* clean amorphous Al2O3 surface, one impact of a neutral 25 eV Ar atom, along the surface normal, aimed 0.1 Å off the outermost atom (O), line of flight 0.10 Å from O at the top and 1.49 Å from Al 0.5 Å down from the top, substrate at 0 K, depths positive below the host's highest atom, negative above: r²SCAN molecular dynamics (remark: one trajectory, not a mean; a learned potential made the glass) r(projectile–nearest atom) at t = 1.2 fs 3.32 angstrom, r(projectile–nearest atom) at t = 7.1 fs 2.67 angstrom, r(projectile–nearest atom) at t = 13.1 fs 2.05 angstrom, r(projectile–nearest atom) at t = 19.8 fs 1.62 angstrom, r(projectile–nearest atom) at t = 21.4 fs 1.62 angstrom, r(projectile–nearest atom) at t = 31.9 fs 2.03 angstrom
* bare m-HfO2(-111) surface, one impact of a neutral 25 eV Ar atom, incidence at 30° to the normal, projectile path 1.97 Å from O 1.0 Å under the surface top and 0.48 Å from Hf 1.5 Å under the surface top, 0 K slab, depths from the highest atom of the host, negative above it: r²SCAN molecular dynamics (remark: one trajectory, not a mean) r(projectile–nearest atom) at t = 37.4 fs 1.62 angstrom, r(projectile–nearest atom) at t = 41.6 fs 1.75 angstrom, r(projectile–nearest atom) at t = 59.2 fs 3.01 angstrom, r(projectile–nearest atom) at t = 67.3 fs 3.57 angstrom, r(projectile–nearest atom) at t = 75.4 fs 4.02 angstrom, r(projectile–nearest atom) at t = 91.6 fs 4.72 angstrom